DFT results

According to r2SCAN ΔSCF on r2SCAN+rVV10 geometries, a Hf atom (in C3H9HfNO; bonded to N and O, and to 3 O of the surface) of the adsorbed product of the step (O)2Hf(NEtMe)2* + H2O → (O)2Hf(NEtMe)(OH)* + HNEtMe (earlier: Hf(NEtMe)4 binds at O-H and loses NEtMe as HNEtMe, then the grafted group loses NEtMe as HNEtMe to another O-H) on hydroxylated (-111) face of monoclinic-phase HfO2 bearing 2.3 terminal and 2.3 bridging OH groups per square nanometer (coverage 0.76 per nm²) (remark: its lab check passed, but had no case like this; the product may have lower forms; less sure for a transition metal in a compound) has a hafnium 4f7/2 core-electron binding energy shift (ΔCEBE) from the same level in the substrate of -0.52 eV, a Hf 4f7/2 initial-state shift vs. the substrate line of -0.69 eV and a final-state (screening) contribution to the Hf 4f7/2 binding energy shift from the substrate line of 0.17 eV.
At the HSE06 ΔSCF on r2SCAN+rVV10 geometries level, a Hf atom (bonded to 4 Cl, and to 2 N of the surface) of intact adsorbed HfCl4 on clean AlN(10-10) surface (coverage 1.08 per nm²) (remark: not checked against measurements; less sure, as electrons probably drifted into a level that the hole pulls down; less sure for a transition metal in a compound) shows a Hf 4f7/2 core-level shift with respect to Hf bound to 4 Cl atoms in gaseous HfCl4 of -1.91 eV.
According to r2SCAN ΔSCF on r2SCAN+rVV10 geometries, a Hf atom (in C8H21HfO4; bonded to 4 O, and to 2 O of the surface) of reacted Hf(OEt)4 (turned into C8H21HfO4 (with H from the slab, on O)) on (101) face of alpha-cristobalite SiO2 carrying 4.9 hydroxyls per square nanometre as single silanols (coverage 0.61 per nm²) (remark: not checked against measurements; other products may be lower; less sure for a transition metal in a compound) has a core-level Hf 4f7/2 binding-energy shift (relative to Hf bonded to 4 O in gaseous Hf(OEt)4) of 0.04 eV, an initial-state part of the Hf 4f7/2 shift (relative to Hf bonded to 4 O in gaseous Hf(OEt)4) of 0.68 eV and a final-state (screening) part of the Hf 4f7/2 shift (relative to Hf bonded to 4 O in gaseous Hf(OEt)4) of -0.64 eV.
According to PBEsol ΔSCF on r2SCAN+rVV10 geometries, a Hf atom (bonded to 4 Cl, and to 2 O of the surface) of intact adsorbed HfCl4 on surface-hydroxylated m-ZrO2(-111) (4.5 OH_br/nm²) (coverage 0.75 per nm²) (remark: not checked against measurements; a bond of the surface opens; less sure for a transition metal in a compound) has a Hf 4f7/2 core-level shift with respect to Hf bound to 4 Cl atoms in gaseous HfCl4 of -2.55 eV.
According to r2SCAN ΔSCF on r2SCAN+rVV10 geometries, a Hf atom (bonded to 4 F, and to 2 Cl of the surface) of intact adsorbed HfF4 on chlorine-passivated Si(100)-2×1 surface with a single Cl on every dimer atom (coverage 0.85 per nm²) (remark: not checked against measurements; at best metastable, as a reacted form is lower; less sure, as electrons probably drifted into a level that the hole pulls down; less sure for a transition metal in a compound) has a Hf 4f7/2 core-level shift with respect to Hf bound to 4 F atoms in gaseous HfF4 of -2.25 eV and a Hf 4f7/2 final-state shift (screening part only) vs. Hf bonded to 4 F in HfF4(g) of -1.89 eV.
At the r2SCAN ΔSCF on r2SCAN+rVV10 geometries level, a Hf atom (bonded to 3 N and 5 C, and to N of the surface) of intact adsorbed HfCp(NMe2)3 on clean TiN(100) surface (coverage 0.86 per nm²) (remark: not checked against measurements; less sure for a transition metal in a compound) shows a core-level Hf 4f7/2 binding-energy shift (relative to Hf bonded to 3 N and 5 C in gaseous HfCp(NMe2)3, after adding the adsorbate-free surface's work function) of -1.28 eV, an initial-state part of the Hf 4f7/2 shift (relative to Hf bonded to 3 N and 5 C in gaseous HfCp(NMe2)3, after adding the adsorbate-free surface's work function) of 1.59 eV and a final-state (screening) part of the Hf 4f7/2 shift (relative to Hf bonded to 3 N and 5 C in gaseous HfCp(NMe2)3, after adding the adsorbate-free surface's work function) of -2.87 eV.
At the HSE06 ΔSCF on r2SCAN+rVV10 geometries level, a Hf atom (bonded to 4 Cl, and to 2 O of the surface) of intact adsorbed HfCl4 on bare a-Al2O3 surface (coverage 0.90 per nm²) (remark: not checked against measurements; one small patch, and a learned potential made the glass; at best metastable, as a reacted form is lower; less sure for a transition metal in a compound) shows a Hf 4f7/2 core-level shift with respect to Hf bound to 4 Cl atoms in gaseous HfCl4 of -1.00 eV.
According to r2SCAN ΔSCF on r2SCAN+rVV10 geometries, a Hf atom (in Cl3Hf; bonded to 3 Cl, and to 2 O of the surface) of the adsorbed product of the step HfCl4 → HfCl3* + Cl* on clean Cu2O(111) surface (coverage 0.81 per nm²) (remark: not checked against measurements; another termination may be more stable; the surface is metastable, as it has a lower form; the product may have lower forms; less sure, as electrons probably drifted into a level that the hole pulls down; less sure for a transition metal in a compound) has a Hf 4f7/2 core-level shift with respect to Hf bound to 4 Cl atoms in gaseous HfCl4 of -2.80 eV and a Hf 4f7/2 final-state shift (screening part only) vs. Hf bonded to 4 Cl in HfCl4(g) of -2.05 eV.
At the RPBE ΔSCF on r2SCAN+rVV10 geometries level, a Hf atom (bonded to 3 N and 5 C) of intact adsorbed HfCp(NMe2)3 on bare NiAl(110) (coverage 1.08 per nm²) (remark: not checked against measurements; the hole is probably overscreened in this small cell; a charge-transfer final state, so the main line may lie higher; less sure for a transition metal in a compound) shows a core-level Hf 4f7/2 binding-energy shift (relative to Hf bonded to 3 N and 5 C in gaseous HfCp(NMe2)3, after adding the adsorbate-free surface's work function) of 0.59 eV.
At the PBEsol ΔSCF on r2SCAN+rVV10 geometries level, a Hf atom (bonded to O and 11 C) of gaseous methoxo(methyl)bis(methylcyclopentadienyl)hafnium (Hf(MeCp)2Me(OMe)) (isolated molecule) (remark: its lab check passed, but lacked some of these elements; less sure for a transition metal in a compound) shows a Hf 4f7/2 core-level shift with respect to Hf bound to 4 Cl atoms in gaseous HfCl4 of -3.27 eV.
According to r2SCAN ΔSCF on r2SCAN+rVV10 geometries, a Hf atom (bonded to 4 O, and to W of the surface) of intact adsorbed Hf(OMe)4 on W(110) (clean surface) (coverage 0.88 per nm²) (remark: not checked against measurements; less sure for a transition metal in a compound) has a core-level Hf 4f7/2 binding-energy shift (relative to Hf bonded to 4 O in gaseous Hf(OMe)4, after adding the adsorbate-free surface's work function) of -1.58 eV, an initial-state part of the Hf 4f7/2 shift (relative to Hf bonded to 4 O in gaseous Hf(OMe)4, after adding the adsorbate-free surface's work function) of 1.48 eV and a final-state (screening) part of the Hf 4f7/2 shift (relative to Hf bonded to 4 O in gaseous Hf(OMe)4, after adding the adsorbate-free surface's work function) of -3.06 eV.
At the r2SCAN ΔSCF on r2SCAN+rVV10 geometries level, a Hf atom (in Cl3Hf; bonded to 3 Cl, and to 3 O of the surface) of the adsorbed product of the step HfCl4 → HfCl3* + Cl* on bare anatase TiO2(101) (coverage 0.86 per nm²) (remark: not checked against measurements; the product may have lower forms; less sure for a transition metal in a compound) shows a Hf 4f7/2 core-level shift with respect to Hf bound to 4 Cl atoms in gaseous HfCl4 of -1.78 eV, an initial-state component of the Hf 4f7/2 binding energy shift with respect to Hf coordinated by 4 Cl atoms in gaseous HfCl4 of -0.41 eV and a Hf 4f7/2 final-state shift (screening part only) vs. Hf bonded to 4 Cl in HfCl4(g) of -1.37 eV.
According to PBEsol ΔSCF on r2SCAN+rVV10 geometries, a Hf atom (in C4H12HfN2; bonded to 2 N, and to 3 N of the surface) of the adsorbed product of the step N-H* + N-Hf(NMe2)3* → (N)2Hf(NMe2)2* + HNMe2 (earlier: Hf(NMe2)4 binds at N-H and loses NMe2 as HNMe2) on β-Si3N4 (0001) with surface densities of 6.0 nm⁻² for NH2 and 6.0 nm⁻² for NH (coverage 0.67 per nm²) (remark: not checked against measurements; the product may have lower forms; less sure for a transition metal in a compound) has a Hf 4f7/2 CLS (reference: Hf bonded to 4 N in gas-phase TDMAHf) of -0.96 eV.
At the PBEsol ΔSCF on r2SCAN+rVV10 geometries level, a Hf atom (bonded to 4 N, and to O of the surface) of intact adsorbed Hf(NMe2)4 on Ru(0001) with a quarter monolayer of atomic oxygen adsorbed at hcp hollows in a (2×2) arrangement (coverage 0.99 per nm²) (remark: not checked against measurements; less sure for a transition metal in a compound) shows a core-level Hf 4f7/2 binding-energy shift (relative to Hf bonded to 4 N in gaseous Hf(NMe2)4, after adding the adsorbate-free surface's work function) of 0.41 eV.